When TaW$_{2}$Nb (#71) is calculated with PET-OMat-S (machine-learned potential), the bulk modulus B is 233 GPa. We ran GGA-PBEsol on GaHg$_{2}$AgSe$_{4}$ (#121) and found that its bulk modulus B is 56 GPa.